Simulation summary

the gas-phase dissociation InMe2(PH3) → InMe(PH3) + CH3
functional: CCSD(T)//ωB97X-D3(BJ)
remark: not checked against measurements
BDE at 0 K: 1.13 eV

gas-phase dissociation nOctSH → CH3CH2CH2CH2CH2CH2CH2CH2S + H, parent molecule: 1-octanethiol
functional: B2GP-PLYP-D3(BJ)//ωB97X-D3(BJ)
remark: not checked against measurements
BDE at 0 K: 3.55 eV

vapor-phase elimination of atomic Cl from LaFCl₂ to give LaFCl
functional: B2GP-PLYP-D3(BJ)//ωB97X-D3(BJ)
remark: not checked against measurements
BDE at 0 K: 5.28 eV

gas-phase dissociation CrO2HEt → CrO2Et + H
functional: r2SCAN-D4//ωB97X-D3(BJ)
remark: not checked against measurements; the double hybrid and the other functionals disagree
BDE at 0 K: 2.33 eV

vapor-phase elimination of atomic H from RuH₂(CO)₂ to give RuH(CO)₂
functional: r2SCAN-D4//ωB97X-D3(BJ)
remark: not checked against measurements
BDE at 0 K: 2.94 eV

vapor-phase elimination of atomic O from SO₂F₂ to give SOF₂
functional: ωB97M-V//ωB97X-D3(BJ)
remark: not checked against measurements
BDE at 0 K: 4.09 eV

gas-phase dissociation SnMeF → SnMe + F
functional: r2SCAN-D4//ωB97X-D3(BJ)
remark: not checked against measurements
BDE at 0 K: 5.10 eV

vapor-phase elimination of atomic H from GeH₃ to give GeH₂
functional: CCSD(T)//ωB97X-D3(BJ)
remark: not checked against measurements
BDE at 0 K: 2.44 eV

the gas-phase dissociation BHI → BH + I
functional: r2SCAN-D4//ωB97X-D3(BJ)
remark: not checked against measurements
BDE at 0 K: 3.37 eV

vapor-phase elimination of atomic Cl from PbOCl₂ to give PbOCl
functional: B2GP-PLYP-D3(BJ)//ωB97X-D3(BJ)
remark: not checked against measurements
BDE at 0 K: 1.65 eV

vapor-phase elimination of atomic F from AlOF to give AlO
functional: B2GP-PLYP-D3(BJ)//ωB97X-D3(BJ)
remark: not checked against measurements
BDE at 0 K: 6.07 eV

cleavage of the Ru(CO)(PH₃)–CO bond in gas-phase Ru(CO)₂(PH₃)
functional: PBE0-D3(BJ)//ωB97X-D3(BJ)
remark: not checked against measurements; a ground state's spin is unsure
BDE at 0 K: 1.95 eV

gas-phase dissociation SnMe(OMe) → SnMe + OCH3
functional: CCSD(T)//ωB97X-D3(BJ)
remark: not checked against measurements
BDE at 0 K: 3.45 eV

gas-phase dissociation Si(NMe2)2(OiPr) → Si(NMe2)2 + OiPr
functional: ωB97M-V//ωB97X-D3(BJ)
remark: not checked against measurements
BDE at 0 K: 2.84 eV

vapor-phase elimination of atomic Cl from SbOCl to give SbO
functional: B2GP-PLYP-D3(BJ)//ωB97X-D3(BJ)
remark: not checked against measurements
BDE at 0 K: 3.34 eV

cleavage of the YCl₃–PH₃ bond in gas-phase YCl₃(PH₃)
functional: B2GP-PLYP-D3(BJ)//ωB97X-D3(BJ)
remark: not checked against measurements
BDE at 0 K: 0.97 eV

cleavage of the Sb(SiH₃)₂–SiH₃ bond in gas-phase Sb(SiH₃)₃
functional: B2GP-PLYP-D3(BJ)//ωB97X-D3(BJ)
remark: not checked against measurements
BDE at 0 K: 2.55 eV

the gas-phase dissociation AlH(NH3) → AlH + NH3
functional: r2SCAN-D4//ωB97X-D3(BJ)
remark: not checked against measurements
BDE at 0 K: 0.60 eV

vapor-phase elimination of atomic H from CHCl₂I to give CCl₂I
functional: r2SCAN-D4//ωB97X-D3(BJ)
remark: not checked against measurements
BDE at 0 K: 3.65 eV

vapor-phase elimination of atomic I from GeBr₃I to give GeBr₃
functional: PBE0-D3(BJ)//ωB97X-D3(BJ)
remark: not checked against measurements
BDE at 0 K: 2.40 eV

cleavage of the Mo(OH)₂–OH bond in gas-phase Mo(OH)₃
functional: ωB97M-V//ωB97X-D3(BJ)
remark: not checked against measurements
BDE at 0 K: 4.45 eV

vapor-phase elimination of atomic Br from InClBr₂ to give InClBr
functional: PBE0-D3(BJ)//ωB97X-D3(BJ)
remark: not checked against measurements
BDE at 0 K: 3.12 eV

gas-phase dissociation SiCl2(OEt) → SiCl(OEt) + Cl
functional: ωB97M-V//ωB97X-D3(BJ)
remark: not checked against measurements
BDE at 0 K: 2.56 eV

gas-phase dissociation EtC≡CEt → CH3CH2CC + C2H5, parent molecule: 3-hexyne
functional: r2SCAN-D4//ωB97X-D3(BJ)
remark: not checked against measurements
BDE at 0 K: 5.01 eV

vapor-phase elimination of atomic Br from SiCl₃Br to give SiCl₃
functional: CCSD(T)//ωB97X-D3(BJ)
remark: not checked against measurements
BDE at 0 K: 3.91 eV

gas-phase dissociation RuCpH → RuCp + H
functional: B2GP-PLYP-D3(BJ)//ωB97X-D3(BJ)
remark: not checked against measurements
BDE at 0 K: 3.17 eV

gas-phase dissociation GaH(NMe2)2 → Ga(NMe2)2 + H
functional: ωB97M-V//ωB97X-D3(BJ)
remark: not checked against measurements
BDE at 0 K: 3.50 eV

the gas-phase dissociation MoClBr3 → MoBr3 + Cl
functional: r2SCAN-D4//ωB97X-D3(BJ)
remark: not checked against measurements
BDE at 0 K: 3.70 eV

vapor-phase elimination of atomic F from AlF₂ to give AlF
functional: r2SCAN-D4//ωB97X-D3(BJ)
remark: not checked against measurements
BDE at 0 K: 4.80 eV

the gas-phase dissociation Ru(C2H4)(CO)3 → Ru(CO)3 + C2H4
functional: r2SCAN-D4//ωB97X-D3(BJ)
remark: not checked against measurements
BDE at 0 K: 1.60 eV

vapor-phase elimination of atomic S from S₃ to give S₂, parent molecule: trisulfur
functional: CCSD(T)//ωB97X-D3(BJ)
remark: not checked against measurements; spin-contaminated
BDE at 0 K: 2.48 eV

the gas-phase dissociation GeH → Ge + H
functional: r2SCAN-D4//ωB97X-D3(BJ)
remark: not checked against measurements; an atom's spin-orbit lowering may be too small
BDE at 0 K: 2.81 eV